DFT results

| compound | space group | functional | 600 K electron drift velocity under an applied field of 100 kV/cm [10⁷ cm/s] |
|---|---|---|---|
| BeGeAs₂ | I4̄2d | ensemble Monte Carlo (on r2SCAN's valleys corrected by HSE06) | 0.44 |